Computed values

HSE06 predicts that the point defect Fe_Si in 4H-carborundum (4H polytype, charge -2, spin 2, on the hexagonal site of Si, about Cs symmetry, nucleus: Si with 4 C at 1.82 to 1.91 Å, 3.07 Å from the atom with the most spin, mean of 2 alike, the lower in isotropic coupling's size of 2 such) (remark: sensitive to the k-mesh; the isotropic part lacks core polarization) has a Fermi-contact hyperfine coupling a for silicon-29 of -2.65 MHz and a ²⁹Si dipolar hyperfine coupling T (A∥ = a_iso + 2T) of -0.47 MHz. DD-PBE0 on HSE06 geometries predicts that the point defect Ni_Si in c-elemental silicon (charge -1, spin 1/2, about Cs symmetry, nucleus: Si with 4 Si at 2.36 Å, 5.98 Å from the atom with the most spin, mean of 2 alike) (remark: not the lowest state that a search found; the ground state is unsure; the isotropic part lacks core polarization) has a Fermi-contact hyperfine coupling a for silicon-29 of -21.1 MHz and a ²⁹Si dipolar hyperfine coupling T (A∥ = a_iso + 2T) of -3.50 MHz. PBEsol on HSE06 geometries predicts that the C_O–Ge_Si center in alpha-quartz silicon(IV) oxide (charge -1, spin 1/2, about C1 symmetry, nucleus: Si with 3 O at 1.63 to 1.65 Å and 1 C at 1.76 Å, 1.76 Å from the atom with the most spin) (remark: the isotropic part lacks core polarization) has a Fermi-contact hyperfine coupling a for silicon-29 of 41.5 MHz and a ²⁹Si dipolar hyperfine coupling T (A∥ = a_iso + 2T) of -3.12 MHz. r2SCAN on HSE06 geometries predicts that Zr on Si's site in beta-Si3N4 in P63/m (charge -1, spin 1/2, about Cs symmetry, nucleus: Si with 4 N at 1.72 to 1.76 Å, 3.58 Å from the atom with the most spin, mean of 2 alike) (remark: the isotropic part lacks core polarization) has a Fermi-contact hyperfine coupling a for silicon-29 of -5.76 MHz and a ²⁹Si dipolar hyperfine coupling T (A∥ = a_iso + 2T) of -0.49 MHz.